{"compound": "SnGeSSe", "space_group": "Pmc21", "system": "uniaxial strain ε = +1.5% along [001]", "method": "LDA", "energy relative to the unstrained structure [meV/atom]": 1.078, "stress along the uniaxial loading direction (positive for tension) [GPa]": 1.016}
{"compound": "ordered Mg0.5Zn0.5Se", "space_group": "P3m1", "system": "(0001) biaxial strain, ε_∥ = +1.6%, ε_⊥ = 0", "method": "PBEsol+D3(BJ)", "energy relative to the unstrained structure [meV/atom]": 4.776, "average in-plane normal stress (+ tensile, − compressive) [GPa]": 1.927}
{"compound": "barium strontium titanium oxide (Ba2SrTi3O9)", "space_group": "P4mm", "system": "biaxially strained by +0.5% in the (100) plane", "method": "rigid-ion Morse (force field)", "remark": "doubtful", "energy relative to the unstrained structure [meV/atom]": 0.424, "average in-plane normal stress (+ tensile, − compressive) [GPa]": 1.073}
{"compound": "HfZr2TaMo2", "space_group": "Imm2", "system": "+1.5% biaxial strain in the (001) plane", "method": "SevenNet-l3i5 (machine-learned potential)", "energy relative to the unstrained structure [meV/atom]": 4.396, "average in-plane normal stress (+ tensile, − compressive) [GPa]": 2.307}
{"compound": "Zr3CN", "space_group": "R-3", "system": "biaxially strained by -3% in the (0001) plane", "method": "PET-OMat-S (machine-learned potential)", "energy relative to the unstrained structure [meV/atom]": 29.65, "average in-plane normal stress (+ tensile, − compressive) [GPa]": -11.08}
{"compound": "B2NP", "space_group": "P3m1", "system": "-1% uniaxial strain along [1-100]", "method": "PBEsol", "energy relative to the unstrained structure [meV/atom]": 1.276, "stress along the uniaxial loading direction (positive for tension) [GPa]": -4.659}
{"compound": "copper gallium aluminum oxide (Cu2GaAlO4)", "space_group": "P-3m1", "system": "biaxially strained by +2.4% in the (0001) plane", "method": "PBEsol", "energy relative to the unstrained structure [meV/atom]": 10.70, "average in-plane normal stress (+ tensile, − compressive) [GPa]": 6.782}
{"compound": "cadmium gallium tin oxide (Cd3Ga2SnO8)", "space_group": "Cm", "system": "biaxially strained by +2.4% in the (001) plane", "method": "SevenNet-0 (machine-learned potential)", "energy relative to the unstrained structure [meV/atom]": 7.638, "average in-plane normal stress (+ tensile, − compressive) [GPa]": 3.798}
{"compound": "niobium selenide (NbSe2)", "system": "sheet, uniaxial ΔL/L_0 = -2.4% along the in-plane direction orthogonal to a shortest lattice vector", "method": "PET-MAD-S 1.6 (machine-learned potential)", "energy relative to the unstrained structure [meV/atom]": 3.201, "σ_2D (uniaxial, tensile positive) [N/m]": -1.257}
{"compound": "Si2CN4", "space_group": "Aea2", "system": "biaxially strained by +2.4% in the (001) plane", "method": "GFN1-xTB (tight binding)", "energy relative to the unstrained structure [meV/atom]": 16.37, "average in-plane normal stress (+ tensile, − compressive) [GPa]": 7.520}
{"compound": "cubic BaZrO3", "system": "biaxially strained by +1% in the (111) plane", "method": "PBEsol", "energy relative to the unstrained structure [meV/atom]": 2.801, "average in-plane normal stress (+ tensile, − compressive) [GPa]": 2.998}
{"compound": "AgCuAl2 intermetallic", "space_group": "R3m", "system": "(11-20) biaxial strain, ε_∥ = +2%, ε_⊥ = 0", "method": "EAM (force field)", "energy relative to the unstrained structure [meV/atom]": 8.887, "average in-plane normal stress (+ tensile, − compressive) [GPa]": 4.239}
{"compound": "CuAu-ordered Al0.5Ga0.5N", "system": "biaxially strained by -1% in the (001) plane", "method": "LDA", "energy relative to the unstrained structure [meV/atom]": 2.022, "average in-plane normal stress (+ tensile, − compressive) [GPa]": -2.853}
{"compound": "CoP3", "space_group": "Im-3", "system": "-0.75% biaxial strain in the (111) plane", "method": "PBE", "energy relative to the unstrained structure [meV/atom]": 1.992, "average in-plane normal stress (+ tensile, − compressive) [GPa]": -2.685}
{"compound": "WC-type MoN", "space_group": "P-6m2", "system": "+2% [1-100] uniaxial strain, lateral dimensions fixed", "method": "PET-MAD-S 1.6 (machine-learned potential)", "energy relative to the unstrained structure [meV/atom]": 5.184, "stress along the uniaxial loading direction (positive for tension) [GPa]": 8.090}
{"compound": "ordered HgS0.5Se0.5", "space_group": "Cm", "system": "biaxially strained by +2.4% in the (010) plane", "method": "PBEsol", "energy relative to the unstrained structure [meV/atom]": 6.978, "average in-plane normal stress (+ tensile, − compressive) [GPa]": 1.750}
{"compound": "wurtzite MgTe", "space_group": "P63mc", "system": "(0001) biaxial strain, ε_∥ = +2%, ε_⊥ = 0", "method": "LDA", "energy relative to the unstrained structure [meV/atom]": 6.660, "average in-plane normal stress (+ tensile, − compressive) [GPa]": 1.626}
{"compound": "trigonal Te", "space_group": "P3121", "system": "applied [1-100]–[0001] shear of +1.5%", "method": "optB88-vdW", "energy relative to the unstrained structure [meV/atom]": 1.116, "shear stress σ_s [GPa]": 0.590}
{"compound": "InAlO3", "space_group": "R32", "system": "-2.4% biaxial strain in the (10-10) plane", "method": "PBE", "energy relative to the unstrained structure [meV/atom]": 12.86, "average in-plane normal stress (+ tensile, − compressive) [GPa]": -7.807}
{"compound": "tantalum tin sulfide (Ta3SnS6)", "space_group": "P63/mcm", "system": "biaxially strained by +1% in the (11-20) plane", "method": "SevenNet-0 (machine-learned potential)", "energy relative to the unstrained structure [meV/atom]": 1.548, "average in-plane normal stress (+ tensile, − compressive) [GPa]": 1.141}
{"compound": "PX-phase PbTiO3", "system": "(110) biaxial strain, ε_∥ = -2.25%, ε_⊥ = 0", "method": "r²SCAN", "remark": "doubtful: it includes the strain energy of another functional's geometry", "energy relative to the unstrained structure [meV/atom]": 0.023}
{"compound": "InAl3O6", "space_group": "Cm", "system": "+0.8% biaxial strain in the (010) plane", "method": "PBEsol", "energy relative to the unstrained structure [meV/atom]": 1.345, "average in-plane normal stress (+ tensile, − compressive) [GPa]": 2.747}
{"compound": "ordered Sn0.25Ge0.75Se", "space_group": "C2/m", "system": "(001) biaxial strain, ε_∥ = +1%, ε_⊥ = 0", "method": "PBEsol", "energy relative to the unstrained structure [meV/atom]": 2.083, "average in-plane normal stress (+ tensile, − compressive) [GPa]": 1.551}
{"compound": "ordered GaP0.5As0.5", "space_group": "P3m1", "system": "biaxially strained by -3% in the (0001) plane", "method": "PET-OMAD-S (machine-learned potential)", "energy relative to the unstrained structure [meV/atom]": 21.62, "average in-plane normal stress (+ tensile, − compressive) [GPa]": -5.606}